We ran r2SCAN on Zr4Ir3Co [Pm] and found that its cell volume per atom is 17.8 Å³ per atom.

We ran HSE06 on the (10-10) surface plane of NbMo6 [R-3] (6.8 Å film) and found that its density of states within about 0.2 eV of the Fermi energy is 0.782 states/eV per atom.

When the Zr_Ta defect (site 2 of 4) in Ta4V5WC5 [P3m1] (25% Zr) is calculated with SOGGA11, the density of states within about 0.4 eV of the Fermi energy is 0.571 states/eV per atom.

When Ga substituting for B in Y2Ru2BSi2 [C2/m] (1 in 4) is calculated with HSE06, the density of states within about 0.4 eV of the Fermi energy is 0.316 states/eV per atom.

We ran PBEsol on the neutral Va_Ta defect (next to 6 Ru and 8 Ta) in Ta2Ru [Cmcm] (36-atom cell) and found that its density of states within about 0.4 eV of the Fermi energy is 0.669 states/eV per atom.

When the Zn_Al defect (next to 3 Cu and 3 Pt) in Pt2NiCuAl6 [P3m1] (1 in 24) is calculated with PET-OMat-S (machine-learned potential), the substitutional energy is 0.50 eV.

We ran PBEsol on Hf substituting for Sc in SrScSb [I4/mmm] (1 in 10) (remark: doubtful: the cells may be in different spin or electronic states, so their differences needn't come from the stated change) and found that its substitutional energy is 0.77 eV.

We ran HSE06 on PdPtNi6B4 [Amm2] (remark: doubtful: it includes the strain energy of another functional's geometry) and found that its formation energy is -0.18 eV/atom.

When Ga substituting for Al (site 3 of 4) in In3Al4AsSb6 [Cm] (1 in 12) is calculated with r2SCAN, the calculated energy gap between occupied and unoccupied states is 0.110 eV.

When a sheet of ZrSnS2Te2 is calculated with HSE06, the calculated energy gap between occupied and unoccupied states is 0.000 eV.

When Ba2Sr2Bi2S [I4/mmm] is calculated with HSE06 (remark: doubtful: the cell and its end members may not have kept one structure), the ΔE_mix vs. I4/mmm Sr4Bi2S and I4/mmm Ba4Bi2S is -77.13 meV atom⁻¹.

When the As_Te defect (site 1 of 4) in Cd10SSe5Te4 [P1] (1 in 8) is calculated with PBEsol, the substitutional energy is 1.24 eV.

We ran PBEsol on the N_O defect (site 6 of 6) in Pb2HfTiO6 [P-1] (1 in 24) (remark: doubtful: it relaxed to a cell whose proportions differ from the given one's by over 8%) and found that its net magnetic moment of the simulation cell (spin only) is 1 μ_B and its max. atomic spin moment ms is 0.412 μ_B.

When the La_Ca defect in rhombohedral CaC6 (1 in 8) is calculated with r²SCAN+rVV10, the density of states within about 0.4 eV of the Fermi energy is 0.196 states/eV per atom.

When the (110) surface plane of La4As2TeS [Imma] (12.2 Å film) is calculated with HISS (remark: doubtful: it includes the strain energy of another functional's geometry), the E_surf is 0.55 J m⁻².

We ran LDA on the (101) surface plane of TaRh [P4/mmm] (13.7 Å film) and found that its E_vac − EF is 4.71 eV.

We ran r2SCAN on the (010) surface plane of RuNi5 [Pmmn] (15.0 Å film) and found that its magnetic moment per atom is 0.94 Bohr magnetons per atom.

When Cl substituting for Te (site 7 of 7) in WMo3STe7 [P1] (1 in 28) is calculated with HSE06, the calculated maximum gap around the Fermi energy is 0.897 eV and the calculated energy gap between occupied and unoccupied states is 0.000 eV.

We ran r2SCAN on Ta2Mo [C2/m] and found that its shortest nearest-neighbor distance is 2.749 Å.

We ran r2SCAN on the W_Ti defect in A15 Ti3Ir (1 in 24) and found that its density of states within about 0.4 eV of the Fermi energy is 1.161 states/eV per atom.

We ran HISS on the (11-20) surface of MgSc2Pd4Sn [R-3m] (4.6 Å film) (remark: doubtful: it includes the strain energy of another functional's geometry) and found that its E_surf is 1.23 J m⁻².

When Li3RhH4 [Cmcm] is calculated with GW (G0W0 from PBEsol), the calculated maximum gap around the Fermi energy is 0.404 eV and the calculated energy gap between occupied and unoccupied states is 0.404 eV.

We ran TM on Au3InSnBi [R3] and found that its density of states within about 0.4 eV of the Fermi energy is 0.424 states/eV per atom.

When the (11-20) surface plane of Y3Bi2S [P-3m1] (8.4 Å film) is calculated with HSEsol (remark: doubtful: it includes the strain energy of another functional's geometry), the E_surf is 0.98 J m⁻².